formula	space group	case	theory	result
TiPtSi2	Cmcm	-	LDA	average DOS within approximately ±0.4 eV of the Fermi level 0.367 states/eV per atom
Co$_{2}$FeMnGe$_{2}$	P2$_{1}$/c	2/2 SL	PBEsol	average DOS within approximately ±0.4 eV of the Fermi level 0.798 states/eV per atom; spin polarisation near the Fermi level -38.29 %; largest local spin magnetic moment μ$_{spin}$ 3.015 μ_B